With DFT-PBE, we obtain for a Ga₄PAs₂Sb(010) slab [Cm, No. 8] (film 10.3 angstroms in thickness) an electron affinity of 4.10 eV.

Calculations on an InGaPAs(112̄0) slab [R3m, No. 160] (film 8.3 angstroms in thickness) with HSE06@PBE yield an electron affinity of 3.69 eV.

Calculations on a GaAlNAs(112̄0) slab [P3m1, No. 156] (film 5.4 angstroms in thickness) with DFT-r2SCAN yield an electron affinity of 4.47 eV.

Calculations on an InBP₂(112̄0) slab [R3m, No. 160] (film 7.4 angstroms in thickness) with DFT-PBE yield an electron affinity of 4.38 eV.